formula  symmetry  functional  volume [Å³ per atom]
Cs2Ca2PAs  I-4m2  MACE-MPA-0 (machine-learned potential)  35.4